Computed values

When LaZnSn<sub>2</sub> (No. 129) is calculated with SevenNet-0 (machine-learned potential), the formation energy is -0.56 eV/atom.